Computed values

ScZr2As (scandium zirconium arsenide) (Cmcm) | WC (remark: doubtful: it includes the strain energy of another functional's geometry) | E_f -0.75 eV/atom
intermetallic AuNi2Sn2 (Pmma) | DFT (PBEsol) | E_f -0.27 eV/atom